BaMg5As4 [P-3m1], Cr on Mg's site, site 2d at 1/3 2/3 0.21 | r2SCAN with HSE06 band edges | emission width at 300 K (hole capture at charge -1): 0.29 eV
Pr2MoB2O9 [P-1], Be_B center, site 2i at 0.24 0.75 0.84 | r2SCAN with HSE06 band edges | emission width at 300 K (electron capture at charge 0): 0.80 eV